Simulation summary

DFT-r2SCAN run on VSb₂ in I4/mcm finished: second-order elastic constant C11 = 168 GPa, second-order elastic constant C12 = 22.7 GPa, second-order elastic constant C13 = 48.3 GPa, second-order elastic constant C33 = 88.4 GPa, second-order elastic constant C44 = 20.0 GPa, second-order elastic constant C66 = 62.4 GPa
DFT-r2SCAN run on LaVS3 in Pnma finished: second-order elastic constant C11 = 137 GPa, second-order elastic constant C12 = 56.5 GPa, second-order elastic constant C13 = 66.4 GPa, second-order elastic constant C22 = 169 GPa, second-order elastic constant C23 = 51.5 GPa, second-order elastic constant C33 = 158 GPa
DFT-r2SCAN run on V5Mo4Rh in P4/mmm finished: second-order elastic constant C11 = 392 GPa, second-order elastic constant C12 = 173 GPa, second-order elastic constant C13 = 152 GPa, second-order elastic constant C33 = 412 GPa, second-order elastic constant C44 = 49.2 GPa, second-order elastic constant C66 = 57.2 GPa
DFT-r2SCAN run on Mn2RhIr6 in C2/m finished: second-order elastic constant C44 = 208 GPa, second-order elastic constant C55 = 203 GPa, second-order elastic constant C66 = 186 GPa, second-order elastic constant C15 = 10.7 GPa, second-order elastic constant C25 = 12.5 GPa, second-order elastic constant C35 = -7.8 GPa
DFT-r2SCAN run on Ca3Ni4Al2 in C2/m finished: second-order elastic constant C11 = 98.8 GPa, second-order elastic constant C12 = 40.6 GPa, second-order elastic constant C13 = 44.0 GPa, second-order elastic constant C22 = 135 GPa, second-order elastic constant C23 = 56.0 GPa, second-order elastic constant C33 = 110 GPa
r²SCAN+U run on Ti₂VO₁₀P₂ in P2₁/c finished: second-order elastic constant C46 = -1.1 GPa
DFT-r2SCAN run on InPt₂SrSb in P2₁/m finished: second-order elastic constant C44 = 29.0 GPa, second-order elastic constant C55 = 28.7 GPa, second-order elastic constant C66 = 12.5 GPa, second-order elastic constant C15 = 6.3 GPa, second-order elastic constant C25 = -5.6 GPa, second-order elastic constant C35 = 1.8 GPa
DFT-r2SCAN run on LuCrB4 in Pbam finished: second-order elastic constant C11 = 533 GPa, second-order elastic constant C12 = 84.4 GPa, second-order elastic constant C13 = 66.1 GPa, second-order elastic constant C22 = 529 GPa, second-order elastic constant C23 = 72.4 GPa, second-order elastic constant C33 = 416 GPa